We ran GGA-PBEsol on the point defect Hf_Ta (next to 4 Mo and 4 Ta) in Ta7Mo (space group P-1, #2) (1 out of 28) and found that its density of states within about 0.4 eV of the Fermi level is 1.197 states/eV per atom. We ran SCAN+rVV10 on Ag17PdZn2Al4 (space group I4mm) and found that its density of states within about 0.4 eV of the Fermi level is 0.300 states/eV per atom. We ran r²SCAN on the neutral point defect V_O (site 2 of 3) in Ba2Ir3O8 (space group C2/m, #12) (cell size N_atoms = 26) (remark: doubtful: the average over energy may be far from the value at the Fermi level itself, and can even change the other way) and found that its density of states within about 0.4 eV of the Fermi level is 0.446 states/eV per atom. We ran GGA-PBEsol on La2Y2Zn3Ga (space group R3m) and found that its density of states within about 0.4 eV of the Fermi level is 0.907 states/eV per atom, its shear modulus (Hill average) is 28.79 GPa, its Young's modulus (Hill average) is 74.37 GPa, its highest zone-centre vibration of the computed cell is 144.1 cm⁻¹, its energy of mixing from La4Zn3Ga and Y4Zn3Ga in the R-3m structure is 21.34 meV/atom and its Poisson's ratio (Hill average) is 0.291. When MAX-phase Nb2GaC is calculated with HSE, the density of states within about 0.4 eV of the Fermi level is 0.314 states/eV per atom. We ran HSE on a neutral Mn-on-Y antisite in YMnCo4 (space group F-43m) (24-atom cell) and found that its density of states within about 0.4 eV of the Fermi level is 0.337 states/eV per atom, its spin polarisation near the Fermi level is -24.80 %, its net spin moment of the cell is 46.54 μB and its largest spin moment on one atom is 4.143 μB. We ran GGA-PBEsol on the point defect Re_Nb (5-fold site) in gamma-Nb4N3 (space group I4/mmm, #139) (1 out of 20) and found that its density of states within about 0.4 eV of the Fermi level is 0.388 states/eV per atom. When the neutral point defect V_Ag (6-fold site) in Ag7In6 (space group R-3m, #166) (cell size N_atoms = 26) is calculated with LDA (remark: doubtful), the density of states within about 0.4 eV of the Fermi level is 0.371 states/eV per atom.